GGA-PBEsol predicts that Mn on Rh's site at the 1/2⟨110⟩ edge dislocation in Rh (space group Fm-3m) (Burgers vector 1/2⟨110⟩, line along ⟨112⟩, glide plane (111), one defect per 9.3 Å of line) has a nearest-neighbor distance of Mn at the dislocation core of 2.49 Å, a Löwdin atomic charge of Mn at the dislocation core of 0.48 e, a local magnetic moment of Mn at the dislocation core (Hirshfeld partitioning) of 2.58 μB, a lowest-energy site to core center distance of 2.9 Å and an excess Voronoi cell volume at its preferred segregation site in the solute-free core of -2.1 %.